DFT results

According to r2SCAN, KNbSe3 (R-3) (remark: without LO-TO splitting) has a highest-frequency Γ mode without LO–TO splitting of 269 cm-1.